Simulation summary

ZrTi2Fe3 (space group P4/mmm)
functional: GGA-PBEsol
elastic constant C33: 354.4 GPa
elastic constant C44: 60.11 GPa
Poisson's ratio (Hill average): 0.318
longitudinal speed of sound in a polycrystal: 6.409 km/s
transverse speed of sound in a polycrystal: 3.308 km/s
elastic Debye temperature: 464.8 K

C15 NbCr2 (space group Fd-3m), Ga substituting for Cr, 1 in 16
functional: BLYP
remark: doubtful: it includes the strain energy of another functional's geometry
substitution energy: -0.3 eV

CaMgGe4O10 (space group Pmc21, #26)
functional: GGA-PBEsol
energy of formation: -2.1 eV/atom

Rh3CoRu3Ti (space group Pmm2, #25)
functional: MS0
remark: doubtful: it includes the strain energy of another functional's geometry
energy of mixing from Rh3Co4Ti and Rh3Ru4Ti in the Pmm2 structure: 39.77 meV/atom

CaAu2AgZn2 (space group P-3m1), (10-10) surface, 7.7 Å film
functional: GGA-PBEsol
remark: doubtful
density of states within about 0.2 eV of the Fermi level: 0.302 states/eV per atom

SnGe4C (space group I-4m2), (100) surface, 5.7 Å film, hydrogen-capped
functional: LDA
work function: 3.9 eV

MgNb3O8 (space group Cm, #8), chlorine at the oxygen position (ClO) (site 2 of 8), dopant: Cl, 4.17%
functional: vdW-DF-C09
remark: doubtful: the cells may differ in a second way, such as a distortion that only some of them made, so their differences needn't come from the stated change
density of states within about 0.4 eV of the Fermi level: 0.204 states/eV per atom

Rb4KF5 (001) (space group I4/m, #87), 11.1 Å thick layer
functional: SCAN+rVV10
ionization energy: 6.1 eV

Sn4PtS3Se7 (space group Cm), sheet, 2 layers
functional: r²SCAN
remark: doubtful
electron affinity: 5.2 eV

YSc2N3 (space group P21/m, #11)
functional: GGA-PBEsol
calculated band gap: 0.0 eV

VCrB2 (space group Amm2, #38), titanium at the vanadium position (Ti_{V}), site fraction 1/7
functional: r2SCAN-L
remark: doubtful: it includes the strain energy of another functional's geometry
substitution energy: -0.2 eV

AgNCO (space group P21/m, #11), arsenic at the nitrogen position (AsN), site fraction 1/8
functional: HSE06+D3(BJ)
remark: doubtful: it includes the strain energy of another functional's geometry
substitution energy: 1.6 eV

Y2Ge3 (001) (space group Immm, #71), 8.3 Å thick layer
functional: r²SCAN
surface energy: 1.8 J/m2

Fr2RbSb (space group P63/mmc, #194)
functional: r²SCAN
volume: 56 Å³/atom

Sr3In4Ga2 (010) (space group C2/m, #12), 7.3 Å thick layer
functional: r2SCAN+SOC
remark: doubtful: it includes the strain energy of another functional's geometry
surface energy: 0.7 J/m2

Cu3SbS4 (space group Pmn21), Te substituting for Sb, 1 in 4
functional: MACE-MPA-0 (machine-learned potential)
substitution energy: 0.9 eV